{"formula": "orthorhombic W3MnB4", "sg": "Pmm2", "case": "(001) face, terminated by B over W", "xc": "DFT-r2SCAN", "workfunction [eV]": 4.85}